Calculated properties

Ni diffusion along the coincidence interface of Rh(111) with Ti-terminated TiN(111), matched at 16:13 surface cells, rotated by 13.9°, TiN strained by -0.4% and -0.4%
functional: RPBE
remark: the same calculation in r2SCAN missed its lab check; an idealized interface
relative stability of substitutional Ni (energy above the lowest-energy Ni state there): 0.00 eV